Computed values

compound	space group	method	electronic DOS in a window of about ±0.2 eV centered on the Fermi energy [states/eV per atom]	⟨v$_{F}$⟩ [10⁵ m/s]
TiMoN$_{2}$	P4/mmm	GGA-PBE	0.575	5.395